formula	symmetry	system	functional	remark	density of states within about 0.4 eV of the Fermi level [states/eV per atom]
HfIrRhSn	I-4m2	Fe(Ir), x_Fe = 20%	DFT-LDA	doubtful: the average over energy may be far from the value at the Fermi level itself, and can even change the other way	0.434
Ag3BiTe4	C2/m	Sb(Te) (next to 4 Ag and 2 Bi), 1 out of 12	r2SCAN meta-GGA	-	0.419